DFT results

crystal; space group; system; method; remark; result
bare monoclinic HfO2(-111); -; "O atom (in ClOS; bonded to S, and to Hf of the surface) of reacted SOCl2 (split into ClOS (on Hf and O) and Cl (on Hf)), coverage 0.76 per nm²"; PBEsol ΔSCF on r2SCAN+rVV10 geometries; "not checked against measurements; other products may be lower"; O 1s XPS chemical shift referenced to the O atom bonded to S in the free SOCl2 molecule -1.39 eV
(0001)-oriented hexagonal La2O3 with a hydroxylated surface carrying 10.0 OH sites per nm²; -; "N atom (in C6H19N3OTa; bonded to 2 C and Ta; accepting an H bond from O; one of 2 alike) of the adsorbed product of the step O-Ta(NMe2)4* + H2O → O-Ta(NMe2)3(OH)* + HNMe2 (earlier: Ta(NMe2)5 binds at O-H and loses NMe2 as HNMe2), coverage 0.83 per nm²"; HSE06 ΔSCF on r2SCAN+rVV10 geometries; "not checked against measurements; one of several forms of this termination; the surface is metastable, as it has a lower form; the product may have lower forms; a little less sure, as it converged slowly"; core-level N 1s binding-energy shift relative to N bonded to 2 C and Ta in gaseous Ta(NMe2)5, a mean over 5 such atoms -1.52 eV
anatase TiO2; I41/amd; Al on Ti's site, net spin 2 μB at charge +1 and 1 μB at charge 0; HSE06 hybrid DFT; the same atoms are lower as another defect; "ΔQ (+1/0) 2.43 amu^½ Å; largest single-atom relaxation between charge states +1 and 0 0.20 Å"
clean m-ZrO2(-111); -; ligand transfer O* + BF3 → O-BF2* + F*, which hands F to a top Zr atom (originally bonded to 6 O), 1.33 nm² cell; r2SCAN+rVV10; not checked against measurements; adsorption energy E_ads prior to reaction, with negative values for exothermic adsorption -2.48 eV
low-cristobalite SiO2(101) (single-silanol coverage: 4.9 nm⁻²); -; "band of the O-H stretch of OH bonded to Si (the lower in wavenumber of 2 such; one mode per cell) at the reacting site after the step Zn-O-H* + HfCl4 → Zn-O-HfCl3* + HCl (earlier: ZnMe2 binds at O-H and loses Me as CH4, then H2O replaces the grafted group's Me with OH, releasing CH4), 1.6 nm² cell"; r2SCAN+rVV10; "such values missed their lab check in r2SCAN+rVV10; the product may have lower forms"; "vibrational frequency in the harmonic approximation 3764 1/cm; band position with Morse anharmonic correction 3577 1/cm; ω_harm (D in place of H) 2740 1/cm"
amorphous In-Ga-Zn oxide (In:Ga:Zn = 1:2:1); -; "Ga atom (bonded to 4 O; 3.30 Å from the defect) at an O vacancy holding one H (charge -1; as H on metal; the missing O was bonded to 1 In, 1 Ga and 1 Zn; nearest metals In at 1.6 Å, Zn at 1.9 Å, Ga at 2.1 Å, Ga at 3.1 Å and Ga at 3.3 Å)"; r2SCAN meta-GGA; "not checked against measurements; a learned potential made the glass; it may ionize in a larger cell; metals trap two of the electrons, and in HSE06 such forms are almost never as stable as charge +1; includes a lasting rearrangement of the glass; without the cell's charged background, about 0.2 eV higher per unit of positive charge; with the core hole its sign may differ"; "ΔEB(Ga 1s, initial state) with respect to the pristine-film Ga average -0.05 eV; Ga 1s binding energy shift in the initial-state approximation, relative to the same atom without the defect -0.05 eV"
O vacancy near the interface of HfO2/SiO2 on Si(001) (model 2); -; 3.7 Å into the amorphous HfO2 from interface 3, the second interface of SiO2 with HfO2, at a site bonded to 3 Hf; r2SCAN meta-GGA; "one site in one model; one charge is only metastable; the same calculation in HSE06 missed its lab check"; Et − Ev (+1/0), Si 0.86 eV
the gas-phase protolysis Ni(dmap)2 + CH3OH → Ni(CH3O)(dmap) + Hdmap; -; Hdmap: 1-dimethylamino-2-propanol, dmap: 1-dimethylamino-2-propoxide; transition-state theory with Eckart tunneling on r2SCAN-D4//ωB97X-D3(BJ) (ωB97X-V for some structures); "the same calculation in ωB97M-V missed its lab check on rates; in ωB97M-V at 300 °C it's limited by the products' separation, so only an upper bound; needs a change of spin, so may be far slower; another path, which needs no crossing of spins, may set the rate; overstated, as the saddle lies below the reactants"; "log₁₀ k∞ at 100 °C (triplet PES, k∞ in cm³ molec⁻¹ s⁻¹) -18.4; log₁₀ k∞ at 200 °C (triplet PES, k∞ in cm³ molec⁻¹ s⁻¹) -15.7; log₁₀ k∞ at 300 °C (triplet PES, k∞ in cm³ molec⁻¹ s⁻¹) -13.9; log₁₀ k∞ at 400 °C (triplet PES, k∞ in cm³ molec⁻¹ s⁻¹) -12.7"
wet-etch step in which aqueous OH⁻ breaks the Si-H bond of the silicon model cluster SiH(SiH3)2-H; -; 2 further explicit waters, etchant at 1 mol/L, associative path; ωB97M-V/C-PCM//B3LYP-D4; "this method missed its lab check; rough, as its top isn't a saddle"; "Gibbs free energy of activation ΔG‡ at 25 °C for the greatest climb from the reactants or any previously reached minimum 44.5 kJ/mol; log10(k_Eyring/s⁻¹) per bond at 25 °C with 1 mol/L etchant 5.0"
intermediate in the aqueous cleavage of the Si-O bond of SiF3-OSO2OH (a cluster model of SiO2 in sulfuric acid) by HF with H3O⁺; -; "3 further explicit waters, etchant at 1 mol/L, its parts already together, associative path; at this point: adduct"; ωB97M-V/SMD//B3LYP-D4; -; bond order (Wiberg) of the Si–O linkage to the departing fragment 0.46
amorphous HfO2 on amorphous In3GaZn2O8; -; "O atom (bonded to 1 H at 1.05 Å, 1 Ga at 1.87 Å and 1 In at 2.14 Å; bonded to the added H; 5.9 Å into the amorphous In3GaZn2O8 from the interface) at interstitial H (charge +1; 6.2 Å into the amorphous In3GaZn2O8 from the interface) in a stack"; r2SCAN ΔSCF on HSE06 geometries; "atoms' shifts narrowly missed their lab check; one small model of the interface"; O 1s core-level shift (CLS) referenced to the same atom in the defect-free cell 1.27 eV
the reaction NH3* → NH2* + H* on Ru(10-15) precovered with 1.2 chd per nm²; -; 1.69 nm² cell, chd: 1,3-cyclohexadiene; harmonic transition-state theory on RPBE//rev-vdW-DF2; any barrier to entering the layer is left out; common logarithm of the reaction probability per surface collision from the gas phase at 300 °C, layer blocking not included -7.5
V2AlC; P63/mmc; Ti migration by the vacancy mechanism, on Al's site, paired with a vacancy of Al; PBEsol on r2SCAN geometries; not checked against measurements; binding energy of the solute–vacancy pair (positive values mean binding) -0.02 eV
w-AlN; -; B–H complex (B_Al–H_i), net spin 0 μB at charge +1 and 1 μB at charge 0; r2SCAN + one-dimensional multiphonon theory with HSE06 coupling; "one charge is never the lowest (negative U); other routes probably dominate; such values missed their lab check badly, and real capture can be far faster"; "direct MPE electron capture cross section at 300 K (initial charge +1) 4.6e-15 cm²; hole capture cross-section σp at 300 K via direct multiphonon emission, defect charge q = 0 before capture 5.5e-23 cm²"
Co(0001) (clean surface); -; O atom (bonded to 3 Co of the surface) of the adsorbed product of the step OH* → O* + H* (earlier: OH is adsorbed alone), coverage 1.19 per nm²; RPBE ΔSCF on r2SCAN+rVV10 geometries; "not checked against measurements; the product may have lower forms"; work-function-corrected O 1s binding energy shift vs. O with 2 bonded H neighbours in H2O vapour (Φ of the adsorbate-free surface added) -5.71 eV
Ruddlesden-Popper-type Ca4Ti3O10; -; (001) film at 0% biaxial strain, space group P21/c; r2SCAN+rVV10; "not checked against measurements; the Ruddlesden-Popper cell can't hold tilts that may lower it"; theoretical band gap Eg 2.84 eV
oxygen vacancy near the GeO2/Ge(110) interface; -; 2.0 Å into the amorphous GeO2 from interface 1, at a site bonded to 2 Ge, Fermi level at the VBM of Ge, against O2 molecules; HSE06 hybrid DFT; "one site in one model; not checked against measurements"; ΔHf (q = 0) 2.76 eV
Mo(110) surface with θ_O = 0.5 ML in threefold hollow sites and (2×1) order; -; one impact of a neutral 25 eV Kr atom, incident along the normal, aimed at a point 0.1 Å from the highest Mo atom, on a line that passes 1.77 Å from O 1.1 Å above the top and 1.78 Å from O 1.1 Å above the top, slab at 0 K, at the moment of the greatest force on the projectile; r2SCAN molecular dynamics; one trajectory, not a mean; "force on the bombarding species 45.1 eV/Å; projectile–nearest Mo distance 1.75 Å; signed depth of the projectile from the uppermost host atom (positive downward) -1.64 Å; kinetic energy carried by the projectile 6.10 eV"
one N atom on a free-standing graphene sheet with a double-vacancy defect; -; -; RPBE-D3(0) on r2SCAN+rVV10 geometries; barely checked against measurements; "adsorption energy at the most favorable site (isolated-atom reference, positive if exothermic) 6.71 eV; deepest-site binding energy relative to ½ N2 (negative if favourable) -1.68 eV; energy relative to an adatom on the pristine sheet, at its deepest site -6.05 eV"
TaP; I41md; free-standing 1.14 nm thick (001) film, 8 atomic layers, unlike faces with the top one Ta-terminated, with 9 O atoms/nm² adsorbed in an ordered layer on the top face, 300 K, current along the more conductive in-plane <100> axis; PBEsol + non-self-consistent spin-orbit coupling on rescaled r2SCAN geometries; "not checked against measurements; for the clean film: functionals differ widely on its moments"; ballistic conductance relative to the clean film along the same crystal direction 0.747
the intermediate in the aqueous cleavage of the Si-O bond of Si(OSiH3)F2-OSiH3 (a cluster model of SiO2) by acid hydrolysis with H3O⁺; -; "no further explicit waters, etchant at 1 mol/L, associative path; at this point: adduct"; ωB97M-V/SMD//B3LYP-D4; -; "bond order (Wiberg) of the Si–O linkage to the departing fragment 0.44; IAO atomic charge at the Si centre 2.04 e; net atomic charge of the leaving O from IAO population analysis -0.80 e"
amorphous mixed oxide of indium, gallium and zinc in the atomic proportions 2:3:1; -; "Zn atom (bonded to 4 O; 3.05 Å from the defect) at an O vacancy holding two H (charge +2; as one H on metal and a hydroxyl; the missing O was bonded to 2 In and 1 Ga; nearest metals Ga at 1.8 Å, In at 2.1 Å, In at 2.5 Å, Ga at 2.9 Å and Zn at 3.1 Å)"; LAK on r2SCAN geometries; "such values missed their lab check; a learned potential made the glass; the sign means little, as η is near 1"; C_Q (e²qQ/h) of ⁶⁷Zn -24.9 MHz
N2H4* → 2 NH2* on F-precovered Ir(211) (12.8 F/nm²); -; 1.09 nm² cell; r2SCAN+rVV10//rev-vdW-DF2; "the same calculation in rev-vdW-DF2 missed its lab check on clean surfaces' barriers; the layer rearranges into a higher form than its reference, and a lower one may exist"; "energy barrier for the surface reaction from the adsorbed initial state 1.55 eV; reverse Ea relative to isolated adsorbed products 2.00 eV; coverage-induced shift of the transition-state energy from its clean-surface value, both relative to the gas phase -0.12 eV"
amorphous In2O3; -; O atom (bonded to 3 In at 2.10 to 2.11 Å), defect-free, quenched sample 5; r2SCAN with semicore states; "such values missed their lab check; a learned potential made the glass"; ¹⁷O C_Q 4.75 MHz
the gas-phase reaction CoCp(CO)2 + SiH(OSiH3)3 → CoH(CO)2 + Si(OSiH3)3(cyclo[CHCHCHCHCH]); -; "second reactant: a molecular model of a hydride; surface modeled: silica"; ωB97X-D3(BJ); spin-contaminated; "molar activation entropy from infinitely separated reactants along the singlet reaction path at 1 bar and 298 K -203.9 J/(mol K); ΔE_ZPE (singlet TS minus separated reactants) -4.8 kJ/mol"
ordinary Si-Si bond with an additional oxygen atom close to the interface between SiO2 and fully relaxed Si0.25Ge0.75(001); -; 0.7 Å into the Si0.25Ge0.75 from interface 2; HISS; "one site in one model; shallow levels aren't counted"; lowest-energy charge state over the entire Si0.25Ge0.75 bandgap 0.00 e
aqueous [Cr(C2O4)2(H2O)2]⁻; -; "octahedral, quartet, ligand bound by 4 carboxyl O; ligand, in any protonation state: oxalate"; ωB97M-V/SMD//B3LYP-D4 with no outer waters; a structure keeps a stray imaginary mode; "intrinsic atomic orbital partial charge on chromium 1.50 e; mean intrinsic atomic orbital charge per oxalate ligand -1.42 e; mean IAO partial charge on the H₂O ligands 0.17 e; q_IAO(most positive H) 0.445 e; integrated spin density on Cr 2.92"
ZrSiO4; I4_1/amd; Ni_i diffusion, path: the lowest for long-range travel along one line, charge +2; DFT (PBEsol); "the supercell may bias an open shell's anisotropy; not checked against measurements"; "biaxial strain sensitivity of the activation energy for migration, (001) plane, tension positive -77 meV/%; slope of the hopping barrier versus tensile strain for uniaxial loading along [100] -36 meV/%"
ferroelectric Pca2_1 Hf0.5Zr0.5O2(001) film sandwiched between B-terminated ZrB2(0001) electrodes under short-circuit conditions; -; 8 cation planes thick, ordered alloy, AlB2-type ZrB2 strained to fit the film, abrupt single-domain model, polarization counted from cubic fluorite; RPBE on r2SCAN+rVV10 geometries; "the same calculation in r2SCAN+rVV10 missed its lab check; includes any change in the interface's bonding"; change in electron barrier height on polarisation reversal (pointing away from the electrode minus towards it) -0.78 eV
clean (10-10) surface of wurtzite ZnO; -; "surface Zn atom (bonded to 3 O, and to N of the adsorbate; 0.1 Å above the adsorbate-free surface's top heavy atom; one of 2 alike) beside the adsorbed product of the step Zr(NMe2)4 → Zr(NMe2)3* + NMe2*, coverage 0.75 per nm²"; r2SCAN+rVV10; the product may have lower forms; "smallest bonded Zn–O distance 1.93 Å; longest Zn–O bond length 2.02 Å; zinc–nitrogen bond distance to the adsorbate 2.07 Å"
Ge(111), with one H on each top Ge atom; -; ordered monolayer of the alkyne C14H26 (Ge-H* + R-C≡CH → Ge-CH=CHR*, R = dodecyl); r2SCAN+rVV10 on rev-vdW-DF2 geometries; "not checked against measurements; a small difference, which magnifies errors"; reaction energy per additional molecule as coverage goes from 3.61 to 4.81 nm⁻² (negative if favourable) -3.3 eV
the gas-phase abstraction Ni(EtCp)2 + CH3 → Ni(cyclo[C(CHCH3)CHCHCHCH])(EtCp) + CH4; -; -; transition-state theory with Eckart tunneling on ωB97M-V//ωB97X-D3(BJ); "not checked against measurements; spin-contaminated; part of the path wasn't followed, so the barrier may be higher"; "decadic logarithm of the fraction of reactive collisions in the infinite-pressure limit at 100 °C -8.1; decadic logarithm of the fraction of reactive collisions in the infinite-pressure limit at 200 °C -7.4; decadic logarithm of the fraction of reactive collisions in the infinite-pressure limit at 300 °C -6.9; decadic logarithm of the fraction of reactive collisions in the infinite-pressure limit at 400 °C -6.5"